With r2SCAN, we obtain for an O atom (bonded to 2 In and 1 Ga at 1.88 to 2.25 Å) in In-Ga-Zn oxide (amorphous, 10:1:1 metal atomic ratio) (undefected host, quenched structure no. 6) (remark: such values missed their lab check; a learned potential made the glass) a nuclear quadrupole coupling constant C_Q of ¹⁷O of 4.54 MHz and an asymmetry parameter of the nuclear quadrupole interaction of 0.23.

With LAK on r2SCAN geometries, we obtain for an O atom (bonded to 3 Ga; to 4 Ga without the defect; 2.08 Å from the defect) at an O vacancy (charge 0; the missing O was bonded to 3 Ga; nearest metals Ga at 1.7 Å, Ga at 2.2 Å, Ga at 2.2 Å, Ga at 3.4 Å and Ga at 3.5 Å) in a-InGaO (In:Ga = 1:5) (remark: such values missed their lab check; a learned potential made the glass; includes a lasting rearrangement of the glass) a nuclear quadrupole coupling constant C_Q of ¹⁷O of 5.07 MHz.

With LAK on r2SCAN geometries, we obtain for an O atom (bonded to 1 In, 2 Ga and 1 Zn; 2.77 Å from the defect) at interstitial H (charge -1; as H on metal; nearest metals Zn at 1.6 Å, In at 2.0 Å, In at 2.7 Å, Ga at 3.1 Å and In at 3.4 Å) in In-Ga-Zn oxide (amorphous, 3:1:1 metal atomic ratio) (remark: such values missed their lab check; a learned potential made the glass; usually not the lowest form at this charge) a nuclear quadrupole coupling constant C_Q of ¹⁷O of 2.83 MHz.

Calculations on an O atom (bonded to 2 In and 1 Zn; 3.16 Å from the defect) at interstitial H (charge -1; as H on metal; nearest metals Ga at 1.8 Å, In at 2.1 Å, Ga at 2.5 Å, Zn at 2.6 Å and Ga at 2.6 Å) in In-Ga-Zn oxide (amorphous, 1:3:2 metal atomic ratio) with r2SCAN (remark: such values missed their lab check; a learned potential made the glass; usually not the lowest form at this charge) yield a nuclear quadrupole coupling constant C_Q of ¹⁷O of 5.58 MHz and an asymmetry parameter of the nuclear quadrupole interaction of 0.44.

Calculations on an O atom (bonded to 2 In and 2 Zn; 4.00 Å from the defect) at an O vacancy holding one H (charge -1; as H on metal; the missing O was bonded to 1 Ga and 2 Zn; nearest metals Ga at 1.6 Å, Zn at 1.7 Å, Zn at 2.3 Å, Zn at 3.1 Å and Zn at 3.2 Å) in In-Ga-Zn oxide (amorphous, 1:1:4 metal atomic ratio) with r2SCAN (remark: such values missed their lab check; a learned potential made the glass; metals trap two of the electrons, and in HSE06 such forms are almost never as stable as charge +1) yield a nuclear quadrupole coupling constant C_Q of ¹⁷O of 3.67 MHz and an asymmetry parameter of the nuclear quadrupole interaction of 0.55.

With LAK on r2SCAN geometries, we obtain for an O atom (bonded to 4 In; 3.07 Å from the defect) at an O vacancy (charge 0; the missing O was bonded to 4 In; nearest metals In at 2.0 Å, In at 2.1 Å, In at 2.3 Å, In at 2.8 Å and In at 3.4 Å) in In₂O₃ (amorphous) (remark: such values missed their lab check; a learned potential made the glass; the structure isn't a minimum in HSE06; it may ionize in a larger cell) a nuclear quadrupole coupling constant C_Q of ¹⁷O of 1.74 MHz.

With LAK on r2SCAN geometries, we obtain for an O atom (bonded to 3 Ga; 3.76 Å from the defect) at an O vacancy holding two H (charge 0; as two H on metals; the missing O was bonded to 1 In, 1 Ga and 2 Zn; nearest metals Zn at 1.9 Å, Zn at 2.0 Å, In at 2.2 Å, Ga at 2.3 Å and Ga at 3.6 Å) in amorphous In-Ga-Zn oxide (In:Ga:Zn = 1:4:1) (remark: such values missed their lab check; a learned potential made the glass; includes a lasting rearrangement of the glass) a nuclear quadrupole coupling constant C_Q of ¹⁷O of 5.85 MHz.

Calculations on an O atom (bonded to 1 In and 2 Zn; 3.75 Å from the defect) at an O vacancy (charge 0; the missing O was bonded to 4 Zn; nearest metals Zn at 1.7 Å, Zn at 1.7 Å, Zn at 1.8 Å, Zn at 2.4 Å and Zn at 3.2 Å) in a-InZnO (In:Zn = 1:5) with r2SCAN (remark: such values missed their lab check; a learned potential made the glass) yield a nuclear quadrupole coupling constant C_Q of ¹⁷O of -3.92 MHz and an asymmetry parameter of the nuclear quadrupole interaction of 0.73.